compound & space group & system & experiment & functional & remark & result \\
\hline
Ba4 O15 Pb1 Sn5 & P4/mmm, tetragonal & under +4.5% shear between [100] and [001] & - & DFT-PBE & doubtful & hole effective mass (harmonic mean over directions) 1.088 mₑ \\
Cs1 Lu2 Rb1 Se4 & P1, triclinic & - & - & PBE+D3(BJ) & - & hole effective mass (harmonic mean over directions) 0.397 mₑ \\
Hg1 Mg2 S1 Te3 Zn1 & Pmm2, orthorhombic & under biaxial strain of +1% in the (001) plane & - & DFT (r2SCAN) & - & hole effective mass (harmonic mean over directions) 0.570 mₑ; E_strained − E_unstrained 0.879 meV/atom; half-trace of the in-plane stress tensor (compression negative) 0.465 GPa \\
Y6ScInN8 & C2/m & +4.5% uniaxial strain along [100], other dimensions held & - & DFT (r2SCAN) & - & hole effective mass (harmonic mean over directions) 0.527 mₑ; σ (uniaxial, tension positive) 14.79 GPa \\
orthorhombic zinc silicon nitride & - & under biaxial strain of +1% in the (001) plane & - & TPSS & - & hole effective mass (harmonic mean over directions) 1.104 mₑ \\
Ba2 O6 Pb1 Zr1 & P4/mmm, tetragonal & - & - & rSCAN & doubtful & hole effective mass (harmonic mean over directions) 0.587 mₑ \\
Pb2ZrHfO6 & Fm-3m & - & - & DFT (r2SCAN) & doubtful & hole effective mass (harmonic mean over directions) 0.776 mₑ \\
S3 Se1 Zr2 & - & two-dimensional structure, ε_biax = -0.8% in plane & - & GFN1-xTB (tight binding) & doubtful & hole effective mass (harmonic mean over directions) 3.608 mₑ \\
Cs2PbSnBr6 & Fm-3m & +1.6% uniaxial strain along [001] & - & DFT (LDA) & - & hole effective mass (harmonic mean over directions) 0.060 mₑ; E_strained − E_unstrained 1.867 meV/atom; σ (uniaxial, tension positive) 0.949 GPa \\
O6 Pb2 Ti1 & C222, orthorhombic & - & - & DFT-PBEsol & doubtful & hole effective mass (harmonic mean over directions) 7.672 mₑ \\
Bi3 Ge1 S7 Sb1 & P3m1, trigonal & - & - & DFT (r2SCAN) & doubtful & hole effective mass (harmonic mean over directions) 0.435 mₑ \\
AgAlO2 (silver aluminate) & R3m, rhombohedral & - & - & RPBE+D3+SOC & doubtful & hole effective mass (harmonic mean over directions) 1.454 mₑ \\
ScTaO4 & I41md & - & - & DFT-PBEsol & - & hole effective mass (harmonic mean over directions) 2.221 mₑ \\
Bi5Sb3Se12 & Pm & +1.8% shear strain between [100] and [010] & - & r2SCAN+D3(BJ) & - & hole effective mass (harmonic mean over directions) 1.353 mₑ; E_strained − E_unstrained 0.731 meV/atom; τ_shear 0.469 GPa \\
Ba7 Ca1 Hf8 O24 & Pm-3m, cubic & - & - & DFT (LDA) & doubtful & hole effective mass (harmonic mean over directions) 1.216 mₑ \\
Cd1 Mg1 O6 Sn2 & R3, rhombohedral & - & - & DFT-PBE & - & hole effective mass (harmonic mean over directions) 2.346 mₑ; shear modulus (VRH average) 56.48 GPa; VRH-averaged elastic modulus E 148.3 GPa; stiffness matrix element C11 256.1 GPa; stiffness matrix element C12 119.5 GPa \\
cuprite cuprous oxide & - & +1% [110] uniaxial strain & unstrained Cu2O (Pn-3m): hole mass 0.58 m_e (cyclotron resonance) & DFT (LDA) & - & hole effective mass (harmonic mean over directions) 0.327 mₑ; E_strained − E_unstrained -0.486 meV/atom; σ (uniaxial, tension positive) -0.507 GPa \\
Ba2BiTaO6 & R-3 & +1% biaxial strain in the (0001) plane & - & DFT-PBEsol & doubtful & hole effective mass (harmonic mean over directions) 0.412 mₑ \\
SnWO5 & I4mm & - & - & DFT-PBE & doubtful & hole effective mass (harmonic mean over directions) 1.565 mₑ \\
Mg2SnSiN4 & I-4 & - & - & TASK & - & hole effective mass (harmonic mean over directions) 1.217 mₑ \\
Cu2GaAlO4 & P-3m1 & -3% biaxial strain in the (0001) plane & - & WC & doubtful & hole effective mass (harmonic mean over directions) 1.813 mₑ \\
Ba1 Ca1 Hf2 O6 & P4/mmm, tetragonal & at 3 GPa & - & LAK & doubtful & hole effective mass (harmonic mean over directions) 1.264 mₑ \\
Cs1 F2 K1 & P4/mmm, tetragonal & - & - & DFT-PBEsol & doubtful & hole effective mass (harmonic mean over directions) 1.494 mₑ \\
PbCl2 & - & sheet & - & PW91 & - & hole effective mass (harmonic mean over directions) 1.905 mₑ; average in-plane Young's modulus of the sheet 15.89 N/m \\